First-principles data

At the DFT-HSE06 level, a Lu_Hf center in ferroelectric orthorhombic HfO2 (charge +1, spin 1, about C1 symmetry, nucleus: Lu with 7 O at 2.13 to 2.39 Å, part of the defect, 2.35 Å from the atom with the most spin) (remark: a lower, rearranged state exists; the electron may be partly the host's own; the isotropic part lacks core polarization) shows an isotropic ¹⁷⁵Lu hyperfine coupling a of -6.62 MHz and an anisotropic ¹⁷⁵Lu hyperfine constant b (A∥ = a + 2b) of 3.76 MHz.